(101) C₅H₁₀N₇NaO₂ surface in P1̄, terminated by H₂O over N, from the bulk band edges by HSE06 → ionization energy 7.66 eV
GeSSe in P2₁/c, sulfur self-interstitial by r²SCAN+rVV10 with HSE06 band edges → number of unpaired electrons (q = +1) 1, number of unpaired electrons (q = 0) 0.00